Al₄(PO₄)₃(OH)₃ in C2/c, #15 by HSE -> calculated bandgap 7.76 eV
LaPuPd2As2O2 in P4mm by r²SCAN -> calculated bandgap 0.00 eV
Na3Pu2ZrS6 in C2/m by HSE -> calculated bandgap 0.00 eV
SrAg2Se2 in I4/mmm by HSE -> calculated bandgap 1.25 eV
C₈H₈CdN₆S₂ in P2₁/c, #14 by HSE -> calculated bandgap 5.41 eV
BaLuHO₂ in P3₂21, #154 by HSE -> calculated bandgap 5.25 eV
Pd₂AuIn₄ in R-3m, #166 by r²SCAN -> calculated bandgap 0.00 eV
La2PdZnAs2O2 in P-4m2 by HSE -> calculated bandgap 0.00 eV
SrSAt in C2/m, #12 by HSE -> calculated bandgap 3.42 eV
MgZnSeS in P3m1, #156 by HSE -> calculated bandgap 2.86 eV
Sr₂ErBiO₆ in P2₁/c, #14 by r²SCAN (remark: 4f levels left out) -> calculated bandgap 2.79 eV
Ba₂Gd(CO₃)₂F₃ in Pbcn, #60 by HSE -> calculated bandgap 7.30 eV
C₃H₅N₃O₅Sr in Ima2, #46 by HSE -> calculated bandgap 5.98 eV
yttrium oxide bromide in P4/nmm, #129 by r²SCAN+rVV10 -> calculated bandgap 4.90 eV
NaMoF₆ in C2/m, #12 by r²SCAN+U -> calculated bandgap 1.67 eV
Rb₂Cr₂O(AsO₄)₂ in Pnma, #62 by HSE -> calculated bandgap 3.89 eV
Sr₂CaTe₃ in P-3m1, #164 by HSE -> calculated bandgap 2.37 eV
RbK₂GeF₈ in P2/m, #10 by HSE -> calculated bandgap 4.55 eV
CuRhSe₂ in R-3m, #166 by HSE -> calculated bandgap 0.96 eV
Ba₃Hf₂MoO₉ in C2/m, #12 by HSE -> calculated bandgap 1.28 eV
Ca₃EuN₂I₂ in Pm, #6 by HSE -> calculated bandgap 1.68 eV
Na₂Sn₃Cl₈ in C2/m, #12 by HSE -> calculated bandgap 3.57 eV
AcOsSiH in P4/nmm, #129 by HSE -> calculated bandgap 0.00 eV
MgCuSi in P4/nmm by r²SCAN -> calculated bandgap 0.00 eV
BiMn₃(BO₃)₄ in C2, #5 by r²SCAN+U -> calculated bandgap 1.35 eV
Rb(H₂SO₄)(HSO₄) in P2₁/c, #14 by HSE -> calculated bandgap 7.73 eV
Mg5Zr3 in P4/mmm by r²SCAN -> calculated bandgap 0.00 eV
SrZrF6 in R-3m by HSE -> calculated bandgap 8.61 eV
Cs4CdSb2Cl12 in R-3m by HSE -> calculated bandgap 3.25 eV
Sr₂Ni₃CuSn₄ in P-4m2, #115 by r²SCAN -> calculated bandgap 0.00 eV
CsMnRuCl₆ in P312, #149 by r²SCAN+U+rVV10 -> calculated bandgap 0.54 eV
Y₁₂Ni₆Te in Im-3, #204 by r²SCAN -> calculated bandgap 0.00 eV